Simulation summary

Within r2SCAN, Zn4Sn2Te3Se3 in C2/m (remark: doubtful: the result may have an error that comes from the set-up or the analysis) is found to have an average nearest-neighbor distance at the 6-coordinate Zn site of 2.915 Å.